First-principles data

Task: estimate the HSE result for an iron substitutional (Fe_C) in cubic diamond (carbon) (charge state q = 0) (remark: from a small supercell, whose images affect the defect strongly).
Answer: distance from Fe to C (the 4 nearest C) 1.73 Å and stretching force constant between Fe and C (the 4 nearest C) 29.7 eV/Å²